Calculated properties

diffusion of the interstitial C in bulk NiAl was studied in r²SCAN (remark: this method missed its lab check), where its activation barrier for migration equals 0.43 eV.
P migration by the interstitial mechanism in AuAl2 in Fm-3m (at rest P takes a site of Au and pushes that atom out) was studied in r²SCAN (remark: not checked against measurements; the lowest interstitial has a host atom off its site, which may take a high barrier to reach; in the undisturbed crystal it would dissolve less, bind to vacancies more strongly and perhaps move faster; reaching this path from the most stable site may cost more), where its Em (3D diffusion, without ZPE) equals 1.11 eV and its migration energy for three-dimensional diffusion including zero-point energy equals 1.11 eV.
Within rev-vdW-DF2, the reaction HCl* → Cl* + H* on Ni-terminated δ-Ni2Si(100) (axes b < a < c) precovered with 3.8 SiCl per nm² (1.05 nm² surface supercell) (remark: this method missed its lab check on clean surfaces' barriers; any barrier to entering the layer is left out) is found to have an energy of the activated complex relative to the reactant in the gas phase of -0.62 eV.
the aqueous oxidation of the Si-Si bond of SiF3-SiH2CH3 (a cluster model of carbon-doped silicon) by HO2⁻ (1 M etchant, +3 explicit H2O, multi-step oxidation) was studied in ωB97M-V/C-PCM//B3LYP-D4 (remark: this method missed its lab check; the change with temperature is unreliable; another path, with a much lower barrier, may be taken instead), where its log10 of the Eyring rate constant per bond (s⁻¹) at 80 °C and 1 M etchant equals 7.5.
A Mo atom (bonded to 6 F, and to O of the surface) of intact adsorbed MoF6 on hydroxylated (001) face of anatase-phase TiO₂ bearing 4.7 terminal OH groups per square nanometer (adsorbate coverage of 0.78 per nm²) was studied in r²SCAN+rVV10 (remark: the real surface's full reconstruction is left out; at best metastable, as a reacted form is lower), where its shortest Mo–F bond length equals 1.83 Å, its length of the longest molybdenum–fluorine bond equals 2.06 Å, its bond length between adsorbate Mo and surface O equals 1.87 Å and its z − z(top heavy atom of the adsorbate-free surface) equals 1.0 Å.
The B_Mg–B_Mg center in B1 magnesium monoxide (q = -1, C2v) was studied in RPBE at r²SCAN's lattice, where its 2nd-shortest B-O bond distance at the defect site equals 1.454 Å and its shortest B–O bond length at the defect equals 1.453 Å.
the reaction CF2O* → CF2* + O* on Rh(100) was studied in harmonic transition-state theory on optB88-vdW//rev-vdW-DF2 (remark: the same calculation in rev-vdW-DF2 missed its lab check on barriers), where its log₁₀ of the forward rate constant kf (s⁻¹) at 200 °C equals 4.0, its log₁₀ of the forward rate constant kf (s⁻¹) at 300 °C equals 5.6, its log₁₀ of the forward rate constant kf (s⁻¹) at 400 °C equals 6.8, its lg(k_rev/s⁻¹) at 300 °C, site-normalised, unit coverages equals 3.6 and its log10 of the reaction probability per incident gas molecule at 300 °C equals -4.8.
Within r²SCAN + SOC + a Boltzmann size-effect model, orthorhombic Ir₃Li in Imm2, No. 44 (no grain boundaries, completely diffuse surface scattering, orientation average) (remark: not checked against measurements; its bulk resistivity comes from a calculation that missed its lab check) is found to have a 295 K resistivity of a 5 nm-thick film of 30.7 μΩ cm, a 295 K resistivity of a 10 nm-thick film of 25.6 μΩ cm, a 295 K resistivity of a 20 nm-thick film of 23.0 μΩ cm and a 295 K resistivity of a 50 nm-thick film of 21.5 μΩ cm.
An Al atom (in AlCl2; bonded to 2 Cl, and to N and Ti of the surface) of the adsorbed product of the step AlCl3 → AlCl2* + Cl* on bare TiN(100) (coverage 0.86 per nm²) was studied in r²SCAN ΔSCF on r²SCAN+rVV10 geometries (remark: its lab check passed, but had no case like this; its calibration, in a metal, may not carry over; the product may have lower forms), where its EB(Al 2p3/2) (EF = 0, calibrated to one experimental line) equals 73.55 eV.
Interstitial H next to interstitial O in HfO2 in Pca21 (charge -1, at a 3-fold site of O, C1 symmetry, local vibrational mode: the highest of 3, mainly a stretch of O-H) was studied in r²SCAN, where its fraction of the mode's kinetic energy localized on the defect's H atom equals 0.94 and its fraction of the mode's kinetic energy localized on the defect's O atom equals 0.06.
Within binary-encounter-Bethe (BEB) theory on G0W0 levels//ωB97X-D3(BJ), gaseous ZrEtCl2 (name: dichloro(ethyl)zirconium) (remark: not checked against measurements) is found to have an electron-impact ionization rate constant (Maxwellian EEDF, Te = 2 eV) of 8.7e-16 m³/s, an electron-impact ionization rate constant (Maxwellian EEDF, Te = 3 eV) of 5.4e-15 m³/s, an electron-impact ionization rate constant (Maxwellian EEDF, Te = 5 eV) of 3e-14 m³/s and an electron-impact ionization rate constant (Maxwellian EEDF, Te = 10 eV) of 1.4e-13 m³/s.
the reaction Ru(CO)2* → Ru(CO)* + CO* on Ru/Si-terminated CsCl-type RuSi(110) precovered with 8.2 SiCl per nm² (0.97 nm² surface supercell) was studied in harmonic transition-state theory on optB88-vdW//rev-vdW-DF2 (remark: the same calculation in rev-vdW-DF2 missed its lab check on clean surfaces' barriers; the layer rearranges into a higher form than its reference, and a lower one may exist; the layer rearranges into a lower form than its reference; the layer has a lower arrangement that the search missed; the barrier may be too high, as the path starts above the reactants' lowest state; the surface itself rearranges; the search may have missed a lower arrangement of the layer; the layer is metastable; no saddle was found on the path), where its lg(k_rev/s⁻¹) at 300 °C, site-normalised, unit coverages equals -15.5.
Within r²SCAN, Ar trapped at a vacancy of Si in cubic trimolybdenum silicide in Pm3̄n, No. 223 (Ar adjacent to 12 Mo) (remark: not checked against measurements; the small cell strains the interstitial, raising its energy) is found to have an interstitial Ar–vacancy binding energy without zero-point correction (positive = attractive) of 6.74 eV and a ZPE-corrected binding energy of interstitial argon to the vacancy (positive for attraction) of 6.79 eV.
An O atom (neighbours In at 2.16 Å (which has 4 O), In at 2.31 Å (6 O), In at 2.33 Å (5 O), In at 2.59 Å (5 O), In at 2.62 Å (5 O); 2.99 Å from the defect) at an O vacancy (charge +1; the missing O was bonded to 3 In; nearest metals In at 2.2 Å, In at 2.3 Å, In at 2.8 Å, Zn at 3.6 Å and In at 3.7 Å) in a-In–Ga–Zn–O with cation ratio In:Ga:Zn = 10:1:1 was studied in r²SCAN (remark: not checked against measurements; a learned potential made the glass; it may ionize in a larger cell; this form is never the stable one in HSE06), where its ¹⁷O isotropic hyperfine coupling constant equals -77.0 MHz, its principal ¹⁷O hyperfine coupling constant of smallest magnitude equals -62.0 MHz, its ¹⁷O hyperfine principal value (intermediate in magnitude) equals -62.0 MHz and its principal ¹⁷O hyperfine coupling constant of largest magnitude equals -108 MHz.
The Fe_Ga–Al_Ga center in wurtzite gallium mononitride (overall spin moment 5 μB when the defect charge is 0, 4 μB when it is -1) was studied in r²SCAN (remark: one charge would lose its carrier to a band; this method missed its lab check), where its transition level ε(0/−) measured from the VBM equals 2.46 eV and its transition level ε(0/−) measured down from the CBM equals -0.09 eV.
Within binary-encounter-Bethe (BEB) theory on G0W0 levels//ωB97X-D3(BJ), gaseous CI3 (name: triiodomethyl radical) (remark: not checked against measurements) is found to have a 8 eV total electron ionisation (EI) cross-section of 0.0235 Å², a 10 eV total electron ionisation (EI) cross-section of 0.439 Å², a 12 eV total electron ionisation (EI) cross-section of 2.51 Å², a 15 eV total electron ionisation (EI) cross-section of 5.98 Å², a 20 eV total electron ionisation (EI) cross-section of 10.6 Å² and a 30 eV total electron ionisation (EI) cross-section of 15.9 Å².
Within r²SCAN, a Zn atom (bonded to 4 O; 3.84 Å from the defect) at interstitial H (charge -1; as H on metal; nearest metals Zn at 1.7 Å, Ga at 1.7 Å, Zn at 2.5 Å, Zn at 2.9 Å and Zn at 3.1 Å) in a-In–Ga–Zn–O with cation ratio In:Ga:Zn = 1:3:6 (remark: such values missed their lab check; a learned potential made the glass; usually not the lowest form at this charge; the sign means little, as η is near 1) is found to have a ⁶⁷Zn C_Q of 18.1 MHz and an asymmetry parameter η of the electric field gradient tensor of 0.98.
Within LAK on r²SCAN geometries, an O atom (bonded to 1 Ga and 2 Zn; 3.03 Å from the defect) at interstitial H (charge -1; as H on metal; nearest metals Zn at 1.6 Å, Zn at 1.8 Å, Ga at 3.1 Å, Ga at 3.2 Å and Zn at 3.3 Å) in Ga-Zn-O in the amorphous phase (Ga:Zn at. ratio 1:1) (remark: such values missed their lab check; a learned potential made the glass; usually not the lowest form at this charge) is found to have a ¹⁷O NMR quadrupolar coupling parameter C_Q of 5.00 MHz.
Pd on C's site in C in Fd-3m (net spin 3 μB at charge -1 and 2 μB at charge -2) was studied in HISS (remark: such values missed their lab check), where its emission FWHM at 0 K for hole capture in charge state -2 equals 0.18 eV.
The point defect Li_Mo in 2H-molybdenum(IV) selenide was studied in HSE, where its minimum Li–Se interatomic distance in charge state 0 equals 2.54 Å, its Li displacement from the ideal lattice site, charge state 0 equals 0.15 Å, its minimum Li–Se interatomic distance in charge state -1 equals 2.56 Å, its Li displacement from the ideal lattice site, charge state -1 equals 0.07 Å, its minimum Li–Se interatomic distance in charge state -2 equals 2.56 Å and its Li displacement from the ideal lattice site, charge state -2 equals 0.05 Å.
A Mo atom (bonded to 1 O at 2.15 Å and 10 Mo at 2.56 to 3.19 Å; 2.2 Å from the defect's centre; in the electrode's outer plane) at an O vacancy (1.7 Å into the monoclinic HfO2(010) from the electrode's outer plane) in a stack of metal-insulator-metal stack (monoclinic HfO₂(010), Mo(110) electrodes, O excess of 5.6 atoms/nm²) was studied in r²SCAN ΔSCF (remark: atoms' shifts narrowly missed their lab check; one small model of the interface), where its Mo 3d5/2 core-electron binding energy (CEBE) from the Fermi level, with one-line calibration to experiment equals 227.90 eV and its EB(Mo 3d) − mean EB(Mo 3d, defect-free electrode interior) equals -0.23 eV.
The reaction Ta-N-H* + AlMe3 → Ta-N-AlMe2* + CH4 (next cycle's ligand exchange; following N-H* + TaCl5 → N-TaCl4* + HCl and then N-TaCl4* + NH3 → N-TaCl3(NH2)* + HCl and then N-TaCl3(NH2)* + NH3 → N-TaCl2(NH2)2* + HCl and then N-TaCl2(NH2)2* + NH3 → N-TaCl(NH2)3* + HCl and then N-TaCl(NH2)3* + NH3 → N-Ta(NH2)4* + HCl; the grafted Ta is bonded to one NH of the surface) on β-Si₃N₄(0001) surface with 6.0 NH₂/nm² and 6.0 NH/nm² (1.50 nm² surface cell) was studied in RPBE//r²SCAN+rVV10 (remark: not checked against measurements), where its E_ads before reaction (negative = bound) equals -0.67 eV, its reaction energy with reactants and products at infinite separation equals -1.67 eV, its net energy change from isolated reactants to isolated products at the most favorable site examined equals -1.80 eV, its ΔE (separated reactants → adsorbed products, before desorption) equals -1.63 eV and its desorption energy of the gas-phase product equals -0.05 eV.
A vacancy of O next to interstitial H in Cu2O in Pn-3m (charge +1, atom: Cu with 1 H at 1.62 Å and 1 O at 1.90 Å, 1.6 Å from the defect) was studied in PBEsol ΔSCF on r²SCAN geometries (remark: such values missed their lab check, which had only other elements; the H fills the vacancy), where its Cu 2p XPS chemical shift relative to the defect-free host equals 0.98 eV.
Within ωB97X-D3(BJ), the post-reaction complex for the gas-phase silyl transfer WOF₄ + Si₂Cl₆ → WO(SiCl₃)F₃ + SiCl₃F (in the singlet electronic state) is found to have a d(Si–F) for the bond formed by the reaction of 1.61 Å and a Mayer bond order of the new Si–F bond made by the reaction of 0.99.
The S_N–O_N center in w-aluminium nitride (charge +1, spin 1/2, about C1 symmetry, nucleus: Al with 3 N at 1.88 to 1.91 Å and 1 O at 2.04 Å, 2.69 Å from the atom with the most spin) was studied in DD-PBE0 on HSE06 geometries (remark: this charge is never the stable one), where its e²qQ/h of ²⁷Al equals 12.0 MHz and its atomic spin population (Voronoi partitioning) equals 0.171 electrons.
A Ga atom (bonded to 4 O; 3.15 Å from the defect) at interstitial H (charge -1; as H on metal; nearest metals Zn at 1.6 Å, Ga at 1.9 Å, Ga at 3.0 Å, Ga at 3.1 Å and Ga at 3.2 Å) in a-In–Ga–Zn–O with cation ratio In:Ga:Zn = 1:2:1 was studied in r²SCAN (remark: such values missed their lab check; a learned potential made the glass; usually not the lowest form at this charge), where its NQCC C_Q for Ga-71 equals 22.8 MHz and its asymmetry parameter η of the electric field gradient tensor equals 0.56.
Within HSE06 on r²SCAN geometries, an O atom (bonded to 2 In and 1 Ga; 2.51 Å from the defect) at an O vacancy (charge 0; the missing O was bonded to 1 In and 2 Ga; nearest metals Ga at 1.5 Å, Ga at 1.7 Å, In at 2.3 Å, In at 3.5 Å and In at 3.6 Å) in In-Ga-O in the amorphous phase (In:Ga at. ratio 1:1) (remark: such values missed their lab check; a learned potential made the glass) is found to have a ¹⁷O NMR quadrupolar coupling parameter C_Q of 5.79 MHz.
Vacancy-mediated Ta diffusion in cubic AlIr in Pm3̄m, No. 221 (on the Ir sublattice, in a pair with one Ir vacancy) was studied in RPBE on r²SCAN geometries, where its Ta magnetic moment in the lowest-energy configuration equals 0.83 μ_B.
Within RPBE ΔSCF on r²SCAN+rVV10 geometries, a Si atom (in F3Si; bonded to 3 F, and to Ta of the surface) of reacted SiF4 (split into F3Si (on Ta) and F (on Ta)) on bare Ta(110) (coverage 0.81 per nm²) (remark: not checked against measurements; other products may be lower) is found to have a shift in Si 2p3/2 core ionisation energy (binding energy plus adsorbate-free surface work function) relative to silicon attached to 4 F in SiF₄ gas of -5.20 eV.
The point defect W_Zn in cubic ordered Mg₀.₁₂₅Zn₀.₈₇₅Se in F4̄3m, No. 216 (chemically ordered alloy, 4b site, 4 Se neighbors, mean bond length 2.47 Å) was studied in r²SCAN (remark: the spin is unsure), where its number of unpaired spins in charge state +2 equals 2, its number of unpaired spins in charge state 0 equals 0.0 and its m_loc(W), q = +2, PAW-sphere projection equals 1.61 μ_B.
Within PBEsol + defect scattering theory, the V_Ni–Oᵢ center in orthorhombic NiAl₃ in Pnma, No. 62 (remark: not checked against measurements) is found to have an orientationally averaged specific residual resistivity (dilute limit) of 36.9 μΩ cm per at.%.
Within r²SCAN, an O atom (bonded to 3 In and 1 Zn; 3.18 Å from the defect) at an O vacancy (charge 0; the missing O was bonded to 2 In and 2 Zn; nearest metals Zn at 1.4 Å, Zn at 1.5 Å, In at 2.4 Å, In at 2.6 Å and Zn at 3.6 Å) in a-In–Ga–Zn–O with cation ratio In:Ga:Zn = 3:1:1 (remark: not checked against measurements; a learned potential made the glass; with the core hole its sign may differ) is found to have an O 1s BE shift (initial state only) vs. mean O BE of the defect-free film of -0.17 eV and an O 1s binding energy shift in the initial-state approximation, relative to the same atom without the defect of -0.06 eV.